Simulation summary

At the PBEsol+DMFT level, a Ru substitutional on Ag (Ru_Ag) in delafossite InAgO2 in R-3m, #166 (1 in 7) shows a largest lasting moment of a d shell in the paramagnet of 3.023 μB and a largest instantaneous moment of a d shell of 3.148 μB.
At the PBEsol+DMFT level, Ca2Rh6B in Fm-3m shows a largest lasting moment of a d shell in the paramagnet of 0.096 μB, a largest instantaneous moment of a d shell of 1.183 μB and a mass enhancement of the quasiparticles of 1.201.
According to PBEsol+DMFT, a (11-20) surface slab of CuRu (about 8 Å thick) has a largest lasting moment of a d shell in the paramagnet of 0.544 μB, a largest instantaneous moment of a d shell of 1.660 μB and a mass enhancement of the quasiparticles of 1.412.
At the PBEsol+DMFT level, a neutral Co vacancy in HfCoPtIn in R3m (32-atom cell) shows a largest lasting moment of a d shell in the paramagnet of 1.318 μB and a largest instantaneous moment of a d shell of 1.701 μB.
At the PBEsol+DMFT level, a vanadium substitutional on Zn (site 2 of 4) in 8H-ZnS (1 in 24) shows a largest lasting moment of a d shell in the paramagnet of 2.862 μB and a largest instantaneous moment of a d shell of 2.974 μB.
According to PBEsol+DMFT, CoZr4P in P4/mcc, #124 has a largest lasting moment of a d shell in the paramagnet of 0.125 μB and a largest instantaneous moment of a d shell of 1.451 μB.
At the PBEsol+DMFT level, GaPdLa2 in P4/mmm, #123 shows a largest lasting moment of a d shell in the paramagnet of 0.013 μB, a largest instantaneous moment of a d shell of 0.739 μB and a mass enhancement of the quasiparticles of 1.005.
According to PBEsol+DMFT, CoFeSi in P-62m, #189 has a largest lasting moment of a d shell in the paramagnet of 1.694 μB and a largest instantaneous moment of a d shell of 2.216 μB.
According to PBEsol+DMFT, FeB in Pnma has a largest lasting moment of a d shell in the paramagnet of 0.806 μB, a largest instantaneous moment of a d shell of 1.845 μB and a mass enhancement of the quasiparticles of 2.199.
According to PBEsol+DMFT, a Li substitutional on Na (Li_Na) in ordered K0.5Na0.5RuO3 in C2/c, #15 (16.7% Li) (remark: not the ground state) has a largest lasting moment of a d shell in the paramagnet of 0.719 μB and a largest instantaneous moment of a d shell of 1.573 μB.
At the PBEsol+DMFT level, ordered TiSi0.5Ge1.5 in C222, #21 shows a largest lasting moment of a d shell in the paramagnet of 0.094 μB and a largest instantaneous moment of a d shell of 1.639 μB.
At the PBEsol+DMFT level, Ni3MnTe3Se in R3m, #160 shows a largest lasting moment of a d shell in the paramagnet of 0.687 μB, a largest instantaneous moment of a d shell of 2.282 μB and a mass enhancement of the quasiparticles of 1.380.
According to PBEsol+DMFT, Fe5MnGe3 in P-31m, #162 has a largest lasting moment of a d shell in the paramagnet of 2.800 μB and a largest instantaneous moment of a d shell of 3.118 μB.
According to PBEsol+DMFT, the (11-20) face of PbMnTeO6 in P312, #149 (7.7 Å film) (remark: not the ground state) has a largest lasting moment of a d shell in the paramagnet of 2.945 μB and a largest instantaneous moment of a d shell of 3.132 μB.
At the PBEsol+DMFT level, a Sb substitutional on Se (Sb_Se) (site 8 of 9) in Pt4VSSe9 in P3m1, #156 (1 in 27) shows a largest lasting moment of a d shell in the paramagnet of 1.627 μB and a largest instantaneous moment of a d shell of 2.244 μB.
At the PBEsol+DMFT level, Fe9Mn7 in Pm-3m, #221 shows a largest lasting moment of a d shell in the paramagnet of 1.968 μB and a largest instantaneous moment of a d shell of 2.685 μB.